DFT results

CsAg2VSeS3 in Pna21 / r2SCAN+rVV10 / volume per atom 27 Å3/atom
LiAsTeO6 in P321 / r2SCAN+rVV10 / volume per atom 10 Å3/atom